DFT results

compound  symmetry  case  theory  remark  result  expt.
GeSb2SeTe3  #160  -  rev-vdW-DF2  -  formation enthalpy -0.2 eV/atom  -
LuNi2B2C  I4/mmm  -  GGA-PBEsol  -  formation enthalpy -0.5 eV/atom  -
4H-SiC  -  -  mBJ  -  calculated largest spacing between adjacent energy levels near the Fermi level 3.171 eV; calculated E_LUMO − E_HOMO 3.171 eV  band gap = 3.28 eV (4H, 300 K)
GaVC2  #156  (11-20) facet, 8.4 Å thin film  revPBE  -  workfunction 3.9 eV  -
YTaW4  #216  -  GGA-PBE  -  electronic DOS in a window of about ±0.4 eV centered on the Fermi energy 0.477 states/eV per atom  -
CuPt-ordered AlGaAs2  R3m  (11-20) surface, 4.0 Å film  r²SCAN  -  calculated smallest direct gap 2.224 eV  -
InScAlN3  P3m1  neutral N vacancy (next to 3 In and 3 Sc), 24-atom cell, from the pure elements  GGA-PBEsol  -  ΔEf 2.8 eV  -
PbSiC2  R3m  Sb substituting for Pb, under -1% of biaxial strain in the (0001) plane (on the ordered crystal's own axes), 1 in 7  PET-OMat-S+D3(BJ) (machine-learned potential)  -  substitutional energy -1.2 eV  -
Mg3Sn2SiN6  #157  -  GGA-PBE  -  mass density 4.447 g/cm3; average nearest-neighbour interatomic distance 1.918 Å; length of lattice vector a 5.777 Å; lattice parameter c 5.457 Å; mean interatomic distance between tin and its 4 nearest neighbouring atoms 2.146 Å; mean interatomic distance between silicon and its 4 nearest neighbouring atoms 1.801 Å  -
SnGeSTe  #8  (010) facet, 6.3 Å thin film  WC  -  valence band maximum below the vacuum level 4.6 eV  -
Hf3Zr2N5  C2/m  -  GGA-PBE  -  electronic DOS in a window of about ±0.4 eV centered on the Fermi energy 0.318 states/eV per atom  -
Al3PAsSb  P3m1  Se substituting for P, 1 in 4  LDA  doubtful  net spin magnetic moment per cell 0.179 μB; largest local magnetic moment (spin contribution) 0.006 μB  -